formula, symmetry, system, functional, remark, result
ordered WS1.5Se0.5, -, nanosheet, PBEsol, -, mean in-plane stiffness (2D Young's modulus) 142.1 N/m
CuPtTa2, P4/mmm, -, EAM (force field), doubtful: it relaxed to a cell whose proportions differ from the given one's by over 8%, G_Hill 38.46 GPa; Hill-averaged Young's modulus 107.2 GPa; C11 191.4 GPa; C12 173.4 GPa; C13 150.1 GPa; C33 184.6 GPa